Calculated properties

formula  space group  system  theory  remark  surface energy per unit area [J m-2]  measured
ordered Hf0.5Zr0.5As2(100) slab  Pmn21, orthorhombic  3.6 Å thick  MACE-MPA-0 (machine-learned potential)  -  0.94  -
hcp palladium(10-10) slab  P63/mmc, hexagonal  9.6 Å thick  revPBE  -  1.13  Pd (fcc, Fm-3m): mean surface energy = 2.1 J/m²
β-quartz beryllium fluoride(10-11) slab  -  10.0 Å thick  DFT (PBEsol)  -  0.69  -
cubic barium fluoride(111) slab  -  3.6 Å thick  SevenNet-0 (machine-learned potential)  -  0.32  surface energy = 0.28 J/m² ((111) face, cleavage)
Zr2Ag(001) slab  I4/mmm, tetragonal  12.1 Å thick  DFT (PBE)  -  2.31  -
θ-tantalum nitride(11-20) slab  P-6m2, hexagonal  8.8 Å thick  optB86b-vdW  doubtful: it includes the strain energy of another functional's geometry  3.60  -
GeSc2Se2Te2(100) slab  Imm2, orthorhombic  14.0 Å thick  PET-OMAD-S+D3(BJ) (machine-learned potential)  -  0.58  -
ScGaAlN3(11-20) slab  P3m1, trigonal  9.7 Å thick  DFT (PBEsol)  -  1.63  -
HfWO4(100) slab  P21, monoclinic  14.9 Å thick  DFT (PBE)  -  1.08  -
ordered GaAs0.5P0.5(010) slab  Cm, monoclinic  5.9 Å thick  PET-OMAD-S (machine-learned potential)  -  0.71  -
InAlNSb(11-20) slab  P3m1, trigonal  9.7 Å thick  DFT (PBEsol)  -  0.21  -
W2AlSi3(110) slab  P4mm, tetragonal  4.6 Å thick  PET-OMAD-S (machine-learned potential)  -  2.25  -
Co2Pd(110) slab  I4/mmm, tetragonal  9.4 Å thick  MEAM (force field)  -  2.15  -
MgSnN2 (magnesium tin nitride)  R3m, rhombohedral  (11-20) slab, 5.1 Å thick  DFT (PBEsol)  -  1.50  -
BaAl4(100) slab  I4/mmm, tetragonal  9.0 Å thick  r2SCAN meta-GGA  doubtful: it includes the strain energy of another functional's geometry  0.84  -
Y2O3  R-3c  (0001) surface, 5.1 Å film  MACE-MPA-0+D3(BJ) (machine-learned potential)  -  1.62  Y2O3 (cubic, Ia-3): mean surface energy = 1.66 J/m² (surface enthalpy)
Co2PdNi(110) slab  Pmmm, orthorhombic  4.2 Å thick  r2SCAN meta-GGA  doubtful: it includes the strain energy of another functional's geometry  1.82  -
ordered Ga0.75In0.25N(010) slab  Cm, monoclinic  8.3 Å thick  DFT-LDA  doubtful: it includes the strain energy of another functional's geometry  1.77  -
HgZnO2  P3m1  (11-20) surface, 8.3 Å film  PET-OMat-S+D3(BJ) (machine-learned potential)  -  0.57  -
TiNbSi4(010) slab  Amm2, orthorhombic  3.5 Å thick  DFT (PBEsol)  -  2.28  -
AlSc2N3(001) slab  Immm, orthorhombic  4.6 Å thick  DFT (PBE)  -  2.91  -
LaY(11-20) slab  P-6m2, hexagonal  5.4 Å thick  DFT (PBEsol)  -  0.99  -
Pt2Mo-type VNi2  Immm  (001) surface, 11.3 Å film  r2SCAN meta-GGA  doubtful: it includes the strain energy of another functional's geometry  2.99  -
PdNiSi2(010) slab  Pmn21, orthorhombic  10.7 Å thick  WC  doubtful: it includes the strain energy of another functional's geometry  1.97  -